Simulation summary

Formula	Symmetry	Case	Functional	Remark	Result
amorphous InGaZnO4	-	Zn atom (bonded to 5 O; 3.64 Å from the defect) at interstitial H (charge -1; as a hydroxyl; nearest metals Zn at 2.4 Å, Zn at 2.5 Å, Ga at 2.5 Å, Ga at 2.5 Å and In at 2.8 Å)	r²SCAN	not checked against measurements; a learned potential made the glass; metals trap two of the electrons, and in HSE06 such forms are almost never as stable as charge +1; without the cell's charged background, about 0.2 eV higher per unit of positive charge; with the core hole its sign may differ	initial-state zinc 1s core-electron binding energy minus its mean value in the film without defects 0.02 eV; Zn 1s binding energy shift in the initial-state approximation, relative to the same atom without the defect 0.17 eV
gaseous InCl(NEtMe)	-	name: chloro(ethylmethylamido)indium	ωB97M-V//ωB97X-D3(BJ)	-	In 5s contribution to the hole orbital after ionisation without geometry relaxation 45 %; Cl 3p contribution to the hole orbital after ionisation without geometry relaxation 26 %; In 5p contribution to the hole orbital after ionisation without geometry relaxation 13 %; N 2p contribution to the hole orbital after ionisation without geometry relaxation 8 %; r.m.s. radius of the orbital that loses an electron on vertical ionisation 2.2 Å
Ru(C5H5)2 adsorbed on the clean Ir(111) surface	-	coverage 0.98 per nm², intact	vdW-DF2	the same calculation in r2SCAN+rVV10 missed its lab check; partly dissociated, with a bond stretched by over 18%; at best metastable, as a reacted form is lower in r2SCAN+rVV10	adsorbate binding energy E_b (more negative = stronger binding) 0.34 eV
formation of surface-bound CHCHCHCCH from adsorbed cyclo[CCHCHCHCH] on the Si termination of IrSi(011) (lattice constants b < a < c)	-	-	rev-vdW-DF2	the barrier may be too low, as DFT didn't follow the whole path	C···C distance in the TS, breaking bond 2.25 Å; ν_imag of the transition state (magnitude, slab frozen) 281 1/cm; q_ads(TS), net Bader charge -1.21 e; change in forward activation energy on including zero-point energy -0.08 eV
Si–H bond-breaking reaction of the model silicon cluster Si(SiH₃)₃-H with NH₂O⁻ in water	-	3 further explicit waters, etchant at 1 mol/L, associative path	B3LYP-D4/C-PCM	this method missed its lab check	Gibbs free energy rise ΔG (25 °C, between the two barrier-defining points of ωB97M-V) 88.0 kJ mol⁻¹
Si(100)-(2×1) with two H per dimer, one on each dimer atom	-	reaction Si-H* + Ge2H6 → Si-GeH2(GeH3)* + H2, 1.18 nm² cell	rev-vdW-DF2//r2SCAN+rVV10	r2SCAN+rVV10 missed its lab check on barriers	barrier height measured from the adsorbed state 2.09 eV; E_TS − E(separated reactants) 1.74 eV
ClF₃/(2×2)-O/Ru(0001) with a quarter monolayer of hcp-site O	-	coverage 0.99 per nm², reacted: split into Cl (on Ru) and 3 × F (on Ru), 3 Cl-F bonds opened	r2SCAN+rVV10	not checked against measurements; other products may be lower	reactive adsorption energy from the gas (negative if exothermic) -9.67 eV
restructured amorphous Al₂O₃ surface bearing OH groups following uptake of 0.9 HCl per nm²	-	1.11 nm² cell	r2SCAN+rVV10	a rebuilt layer, which a real surface needn't reach; from a provisional projection; one patch of a glass that a learned potential made	mean ICOHP of the intact O–Al back bonds before modification, for surface O bonded to 1 H of the added atoms -5.24 eV; bond-averaged ICOHP for intact back bonds from surface O with 1 added H to neighboring Al, after modification -5.07 eV
a free-standing (100) film of 6 cation layers cut from antipolar orthorhombic (Pbca) ZrO2	-	indexed on a 10.1 × 5.3 × 5.1 Å cell, with 3 H2O taken up on each face per 27 Å² cell	one-shot HSE06 on r2SCAN+rVV10 orbitals and geometries	not checked against measurements	relative energy ΔE taking the bulk m-phase (P21/c) and isolated H₂O at 0 K as zero -31.1 meV per cation; energy of the parent bulk crystal relative to the bulk monoclinic (P21/c) phase 54.5 meV per cation
quartz (SiO₂)	P3₂21	As_Si-Vac_O complex, in its lowest form at each charge	HSE06	the supercell may bias an open shell's anisotropy; not checked against measurements	CTL (0/-1) referenced to the valence band edge, cell volume changed hydrostatically by -1.5% 5.340 eV; CTL (0/-1) referenced to the valence band edge, cell volume changed hydrostatically by +1.5% 5.295 eV; Fermi level above E_V at which the stable charge state changes between 0 and -1, with -2% biaxial strain in the (001) plane 5.395 eV; (0/-1) charge transition level above the VBM at -1% strain under uniaxial stress along [100], most favorable defect orientation 5.313 eV; (0/-1) charge transition level above the VBM at +1% strain under uniaxial stress along [100], most favorable defect orientation 5.265 eV
a free-standing (010) film of 6 cation layers cut from polar orthorhombic (Pca21) Hf0.5Zr0.5O2	-	polar axis c, Hf and Zr in alternate planes, with 4 H2O taken up on each face per 27 Å² cell	one-shot HSE06 on r2SCAN+rVV10 orbitals and geometries	not checked against measurements; some molecules are loosely bound and turn easily; sensitive to the arrangement of H; the k-mesh can miss a band edge	electron affinity from the bulk CBM, averaged over both surfaces 2.73 eV
surface reaction Mo(NH₂)Br₃(ads) → Mo(NH)Br₃(ads) + H(ads) on the Mo/N-terminated (001) plane of β-Mo₂N	-	-	optB88-vdW//rev-vdW-DF2	the same calculation in rev-vdW-DF2 missed its lab check	E_a from the adsorbed reactant 1.30 eV
the reaction SiBr(CH3)3* → Si(CH3)3* + Br* on W(110)	-	-	harmonic transition-state theory on r2SCAN+rVV10//rev-vdW-DF2	the same calculation in rev-vdW-DF2 missed its lab check on barriers	log10(k_f/s⁻¹) at 200 °C 9.5; log10(k_f/s⁻¹) at 300 °C 10.0; log10(k_f/s⁻¹) at 400 °C 10.3; log10 of the reverse rate coefficient in s⁻¹ per surface site at 300 °C, for unit coverages of the reacting species -6.1; log10 of the reaction probability per gas-surface collision at 300 °C 0.0
first intermediate in the aqueous cleavage of the Ge-Si bond of GeH2(OH)-SiH3 (a cluster model of SiGe) by F⁻	-	3 further explicit waters, etchant at 1 mol/L, associative path; at this point: adduct	B3LYP-D4/C-PCM	-	internuclear distance of the scissile Ge–Si bond to the leaving group 2.384 Å; new-bond length d(Ge–F) 2.203 Å; angle θ between the newly formed bond and the bond to the leaving group (LG) 80 degrees
isolated neutral Al–Ag atom pair	-	lowest electronic state found, head-on collision, by centre-of-mass energy	scalar-relativistic Hartree-Fock	not checked against measurements	apsis of the collision at 1 eV 2.031 Å; apsis of the collision at 3 eV 1.820 Å; apsis of the collision at 10 eV 1.533 Å; apsis of the collision at 30 eV 1.271 Å; apsis of the collision at 100 eV 1.007 Å; apsis of the collision at 300 eV 0.767 Å
subsurface H migration toward the (110) surface of Mo	-	1.8 H atoms/nm², from its most stable site up to 2.15 Å deep to that on the surface, no tunneling	r2SCAN+rVV10 + harmonic transition-state theory on rescaled rev-vdW-DF2 geometries and vibrations	almost no barrier, so only a formal rate	rate constant at 200 °C expressed as log₁₀(k/s⁻¹) 13.0; rate constant at 300 °C expressed as log₁₀(k/s⁻¹) 13.1; rate constant at 400 °C expressed as log₁₀(k/s⁻¹) 13.1
surface-hydroxylated m-HfO₂(-111) (2.3 OH_t and 2.3 OH_br per nm²)	-	C atom (bonded to 3 F and C; one of 2 alike) of intact adsorbed hexafluoroacetylacetone (enol), coverage 0.76 per nm²	r2SCAN ΔSCF on r2SCAN+rVV10 geometries	its lab check passed, but had no case like this; at best metastable, as a reacted form is lower; a bond of the surface opens	C 1s core-electron binding energy (CEBE) from the adsorbate-free substrate's vacuum level on a scale anchored to one measured line 297.51 eV
amorphous In-Ga-Zn oxide (In:Ga:Zn = 2:3:1)	-	In atom (bonded to 5 O and 1 H; to 6 O without the defect; 2.03 Å from the defect) at an O vacancy holding one H (charge +1; as H on metal; the missing O was bonded to 1 In and 2 Ga; nearest metals Ga at 1.7 Å, In at 2.0 Å, Ga at 2.8 Å, Ga at 2.9 Å and Ga at 3.3 Å)	HSE06 on r2SCAN geometries	such values missed their lab check, which had only other elements; a learned potential made the glass	C_Q(¹¹⁵In) 317 MHz
reaction of Si(SiH₃)₂(OH)-SiH₃ (a silicon cluster model) with H₃O⁺ in water that hydrolyzes the Si–Si bond	-	3 further explicit waters, etchant at 1 mol/L, direct path with no adduct	PBE0-D3(BJ)/SMD//B3LYP-D4	this method missed its lab check; probably too high, as the hydronium must stay beside the bond	maximum Gibbs energy rise from the reactants or any minimum to a later transition state at 25 °C 159.8 kJ mol⁻¹; lg(k/s⁻¹) per bond from Eyring theory at 25 °C and c(etchant) = 1 mol/L -15.2
amorphous In-Ga-Zn oxide (In:Ga:Zn = 1:1:2)	-	Ga atom (bonded to 4 O; 3.59 Å from the defect) at an O vacancy holding one H (charge -1; as H on metal; the missing O was bonded to 3 In and 1 Zn; nearest metals Zn at 1.9 Å, In at 2.2 Å, In at 2.6 Å, In at 3.1 Å and Zn at 3.7 Å)	r²SCAN	such values missed their lab check; a learned potential made the glass; metals trap two of the electrons, and in HSE06 such forms are almost never as stable as charge +1; includes a lasting rearrangement of the glass	⁷¹Ga QCC (C_Q) -13.0 MHz; quadrupolar asymmetry 0.61
reaction SiF* + H* → HF* + Si* on Si-terminated C54-TiSi2(111)	-	-	harmonic transition-state theory on RPBE//rev-vdW-DF2	the surface itself rearranges; a lower path, on which other bonds change too, may exist	log10 of the reverse rate coefficient in s⁻¹ per surface site at 300 °C, for unit coverages of the reacting species 7.3
InGaZnO₄ (space group R3m) with 4% Si substitution on the In sublattice (4.9×10²⁰ cm⁻³)	-	crystal with Ga and Zn in separate layers, periodic array of neutral dopants, at the undoped r2SCAN lattice, no spin-orbit coupling	TASK on r2SCAN geometries	not checked against measurements	height of the Fermi level above the conduction band bottom for rigid-band doping of the pure crystal to the same free-electron density 0.714 eV; g(E_F) of the undoped host in the rigid-band model at equal electron concentration 1.2e+21 per eV per cm³
V_O defect in amorphous In-Ga-Zn oxide, In/Ga/Zn = 5/1/3	-	168-atom sample no. 1	r2SCAN + transition-state theory	a learned potential made the glass; not checked against measurements; a lower path may be missing	log10 diffusion coefficient (cm²/s) of the defect with charge +2 at T = 100 °C -19.6; log10 diffusion coefficient (cm²/s) of the defect with charge +2 at T = 200 °C -16.1; log10 diffusion coefficient (cm²/s) of the defect with charge +2 at T = 300 °C -13.8; log10 diffusion coefficient (cm²/s) of the defect with charge +2 at T = 400 °C -12.2
polar orthorhombic (Pca21) HfO₂ with Ba on 6.25% of the cation sites and compensating vacancies on 3.12% of the O sites	-	(001) film at +2% biaxial strain, one quasi-random Hf30Ba2O62 cell, single domain, axis 1 the long one and 3 along the polarization as counted from fluorite	r²SCAN	not checked against measurements	C44 76 GPa; C55 45 GPa; C66 72 GPa
amorphous multicomponent oxide with In, Ga and Zn cations in a mole ratio of 3:1:1	-	O atom (of a hydroxyl; neighbours Zn at 2.11 Å (which has 4 O), In at 2.26 Å (6 O), In at 2.28 Å (5 O); H at 0.977 Å; 0.98 Å from the defect) at interstitial H (charge +1; as a hydroxyl; nearest metals In at 2.6 Å, In at 2.7 Å, Zn at 2.9 Å, In at 2.9 Å and In at 3.1 Å)	r2SCAN with a full core hole	such values missed their lab check; a learned potential made the glass	O K-edge absorption onset shift relative to the same atom without the defect 2.22 eV; shift in the center of gravity of the O K-edge absorption relative to the same atom without the defect 0.96 eV
reaction Ru(C6H6)(chd)* → Ru(chd)* + C6H6* on Ru/Si-terminated CsCl-type RuSi(110)	-	chd: 1,3-cyclohexadiene	RPBE//rev-vdW-DF2	only an estimate, as no saddle converged; the reactant is unbound in this method, so this means little	E_a from the adsorbed reactant 2.72 eV
wurtzite AlN co-doped with Ca (4.17% of cation sites) and Sn (4.17% of cation sites)	-	stress-free, one quasi-random Al44Ca2Sn2N48 cell	HSE06	-	stiffened longitudinal acoustic velocity along c 10.34 km/s
Fe(C₂H₄)(CO)₃⁺ → C₂H₄⁺ + Fe(CO)₃ (gas phase)	-	-	ωB97M-V//ωB97X-D3(BJ)	not checked against measurements; far from the other functionals; a ground state's spin is unsure	D(0 K) 4.88 eV
gas-phase dissociation tBuCHO⁺ → CH3C(CH2)(CH3)CHO⁺ (rearranged) + H	-	parent molecule: 2,2-dimethylpropanal	ωB97M-V//ωB97X-D3(BJ)	not checked against measurements	D(0 K) 1.60 eV
reaction NiCp(NO)* + H* → Ni(NO)* + CpH* on Al/Ni-terminated NiAl(110)	-	-	optB88-vdW//rev-vdW-DF2	the same calculation in rev-vdW-DF2 missed its lab check; the saddle is only one stage's, and another may be higher; DFT didn't follow the whole path	activation energy relative to the separately adsorbed reactants 1.85 eV